According to r2SCAN, orthorhombic Mg₈IrSn₂ in Immm has a states at the Fermi level of 0.29 per eV per atom.
According to r2SCAN, monoclinic CrNb₂Se₄ in C2/m has a plasma frequency of 1.23 eV, a rms Fermi velocity of 1.97 ×10⁵ m/s, a resistivity times mean free path of 71.2 ×10⁻¹⁶ Ω m², a lowest plasma frequency of 0.86 eV, a highest plasma frequency of 1.39 eV and a resistivity times mean free path along best axis of 57.3 ×10⁻¹⁶ Ω m².
According to r2SCAN, orthorhombic SrCa₂In₂Ge in Cmcm has a states at the Fermi level of 0.36 per eV per atom.
According to HSE06, RbAgRuBr6 in C2 has a theoretical least direct gap of 1.31 eV.
At the r²SCAN+rVV10 level, Cs2PtTeSe in Imm2 shows a mean Bader basin volume (Cs) of 37.1 Å³, a mean Bader basin volume (Pt) of 27.1 Å³, a mean Bader basin volume (Te) of 38.5 Å³ and a mean Bader basin volume (Se) of 32.7 Å³.
According to r2SCAN, Sc2ZnAl3 in Pmm2 has an electrons per atom (filled shells, Sc 3d) of 2.0, a band centre from the Fermi level (filled shells, Sc 3d) of -1.65 eV, an electrons per atom (filled shells, Zn 3d) of 9.9, a band centre from the Fermi level (filled shells, Zn 3d) of -7.56 eV, an electrons per atom (filled shells, Al 3p) of 2.5 and a band centre from the Fermi level (filled shells, Al 3p) of -2.98 eV.
At the r2SCAN level, trigonal LiSrRhF₆ in P312 shows a nearest neighbours (Rh–F) of 1.98 Å, a nearest neighbours (Li–F) of 2.03 Å and a nearest neighbours (Sr–F) of 2.42 Å.
According to r2SCAN, Sc8NSe3S3 in R-3m has an energy of formation of -1.81 eV per atom.
According to HSE06, monoclinic Cs₃La₂PuS₆ in C2/m has a theoretical band gap of 2.47 eV.
At the r2SCAN level, HfPd2Bi in P4/mmm shows an interband ε2 (0.5 eV) of 23, an interband ε2 (0.75 eV) of 28, an interband ε2 (1 eV) of 18, an interband ε2 (1.25 eV) of 18, an interband ε2 (1.5 eV) of 24 and an interband ε2 (2 eV) of 21.
At the r²SCAN+U level, monoclinic La₂NiRhO₆ in C2/m shows a mean Bader basin volume (La) of 17.6 Å³, a mean Bader basin volume (Ni) of 8.2 Å³, a mean Bader basin volume (Rh) of 10.5 Å³ and a mean Bader basin volume (O) of 11.4 Å³.
According to r2SCAN, monoclinic Y₂Ag₅F₁₂ in C2/m has an electrons per atom (filled shells, Ag 4d) of 9.8, a band centre from the valence band top (filled shells, Ag 4d) of -1.49 eV, an electrons per atom (filled shells, Y 4d) of 0.9, a band centre from the valence band top (filled shells, Y 4d) of -4.88 eV, an electrons per atom (filled shells, F 2p) of 5.6 and a band centre from the valence band top (filled shells, F 2p) of -3.98 eV.